Calculated properties

[transition-state theory on PBEsol] isolated Bi adatom at the A-type step (square microfacet) of Rh(111) (remark: the same calculation in r2SCAN+rVV10 missed its lab check on barriers; the prefactor is assumed, and may be tenfold off): single-path rate of adatom descent at the step via atomic exchange at 25 °C = 0.021 s⁻¹, single-path rate of adatom descent at the step via atomic exchange at 100 °C = 12 s⁻¹, single-path rate of adatom descent at the step via atomic exchange at 250 °C = 18000 s⁻¹, single-path rate of adatom descent at the step via atomic exchange at 400 °C = 1e+06 s⁻¹
[transition-state theory on PBEsol] W monomer at a close-packed step on V(110) (remark: the same calculation in r2SCAN+rVV10 missed its lab check on barriers; the adatom is metastable, as it's lower once it enters or rearranges the surface; the prefactor is assumed, and may be tenfold off; only a scale, as the barrier is under 3 kT): single-path rate of adatom descent at the step via atomic exchange at 250 °C = 1.1e+11 s⁻¹, single-path rate of adatom descent at the step via atomic exchange at 400 °C = 2e+11 s⁻¹
[transition-state theory on PBEsol with r2SCAN+rVV10's prefactor] isolated Bi adatom at the A-type step (square microfacet) of Au(111) (remark: the same calculation in r2SCAN+rVV10 missed its lab check on barriers; the prefactor is assumed, and may be tenfold off): single-path rate of adatom descent at the step via atomic exchange at 25 °C = 4.9e+10 s⁻¹
[transition-state theory on RPBE with PBEsol's prefactor] a single Sn adatom at a B step (with a triangular microfacet) of Pt(111) (remark: the same calculation in r2SCAN+rVV10 missed its lab check on barriers; the program warned about an electronic state; the prefactor is assumed, and may be tenfold off): single-path rate of adatom descent at the step via atomic exchange at 25 °C = 2.1 s⁻¹, single-path rate of adatom descent at the step via atomic exchange at 100 °C = 530 s⁻¹, single-path rate of adatom descent at the step via atomic exchange at 250 °C = 290000 s⁻¹, single-path rate of adatom descent at the step via atomic exchange at 400 °C = 9.4e+06 s⁻¹
[transition-state theory on r2SCAN+rVV10] isolated Ti atom adsorbed at the B-type ledge of Ag(111) (triangular microfacet geometry) (remark: this method missed its lab check on barriers; the adatom is metastable, as it's lower once it enters or rearranges the surface; the prefactor is assumed, and may be tenfold off; only a scale, as the barrier is under 3 kT): single-path rate of adatom descent at the step via atomic exchange at 25 °C = 1.6e+11 s⁻¹, single-path rate of adatom descent at the step via atomic exchange at 100 °C = 2.5e+11 s⁻¹, single-path rate of adatom descent at the step via atomic exchange at 250 °C = 4.3e+11 s⁻¹, single-path rate of adatom descent at the step via atomic exchange at 400 °C = 5.8e+11 s⁻¹
[transition-state theory on r2SCAN+rVV10 with RPBE's prefactor] isolated Zn adatom at the A-type step (square microfacet) of Co(0001) (remark: this method missed its lab check on barriers; the prefactor is assumed, and may be tenfold off): single-path rate of adatom descent at the step via atomic exchange at 25 °C = 1600 s⁻¹, single-path rate of adatom descent at the step via atomic exchange at 100 °C = 96000 s⁻¹, single-path rate of adatom descent at the step via atomic exchange at 250 °C = 1e+07 s⁻¹, single-path rate of adatom descent at the step via atomic exchange at 400 °C = 1.4e+08 s⁻¹
[transition-state theory on r2SCAN+rVV10 with RPBE's prefactor] a single In adatom at an A step (with a square microfacet) of Ni(111) (remark: this method missed its lab check on barriers; the prefactor is assumed, and may be tenfold off): single-path rate of adatom descent at the step via atomic exchange at 25 °C = 1.0 s⁻¹, single-path rate of adatom descent at the step via atomic exchange at 100 °C = 250 s⁻¹, single-path rate of adatom descent at the step via atomic exchange at 250 °C = 130000 s⁻¹, single-path rate of adatom descent at the step via atomic exchange at 400 °C = 4.2e+06 s⁻¹